Calculated properties

Crystal & Symmetry & Theory & Formation energy per atom [eV atom⁻¹] \\
\hline
Y$_{2}$Mo$_{3}$Ge$_{4}$ & Pnma, orthorhombic & r²SCAN & -0.6 \\